First-principles data

p(2×2) asymmetric-dimer reconstruction of clean Ge(100), surface Ge atom (bonded to 3 Ge, and to C of the adsorbate; 0.5 Å below the adsorbate-free surface's top heavy atom; one of 2 alike) beside intact adsorbed C2H4, adsorbate coverage of 0.78 per nm²
functional: r2SCAN on r2SCAN+rVV10 geometries
ground-state QTAIM charge of Ge: 0.27 e
Bader charge on core-ionised Ge, counting the hole's positive charge: -0.05 e
spread of the Ge 3d5/2 initial-state shifts across like atoms (highest minus lowest): 0.22 eV